DFT results

PBE0-D3(BJ) predicts that gaseous GeMe3(OAc) has a magnitude of the dipole moment of 1.98 D, a HOMO energy level of -7.60 eV, a calculated frontier orbital energy gap of 7.30 eV, a ZPE of 424.7 kJ/mol, a S°(298 K) of 459 J/(mol K) and a harmonic wavenumber of the most intense infrared absorption of 1322 cm⁻¹.